DFT results

Crystal	Space group	Case	Theory	Specific surface energy [J/m2]
tetragonal Ta4VGe3	I4/mcm	(101) facet	r2SCAN meta-GGA	1.98
orthorhombic Ni7Pt3	Pmm2	(015) facet	r2SCAN meta-GGA	1.85
cubic ordered Ge0.125Si0.875	P-43m	(310) facet	r2SCAN meta-GGA	1.51
orthorhombic ZrSnO4	Cmmm	(100) facet	r2SCAN+rVV10	1.36
monoclinic BaAg4	C2/m	(112) facet	r2SCAN meta-GGA	0.59
tetragonal Cu2ZnGeTe4	I-42m	(111) facet	r2SCAN+rVV10	0.55
Nb48GaSi15	P1	(010) surface	r2SCAN meta-GGA	2.52
triclinic Al17O21N3	P1	(101) facet	r2SCAN meta-GGA	2.06
Sc5Pd2Bi	I4/mcm	(103) surface	r2SCAN meta-GGA	1.19
tetragonal La16MgPd15Sb32	I-42m	(110) facet	r2SCAN+rVV10	1.06
PrPd3Zn2	P6/mmm	(21-32) surface	r2SCAN meta-GGA	1.37
Mg2PtGe	P63/mmc	(10-13) surface	r2SCAN meta-GGA	0.97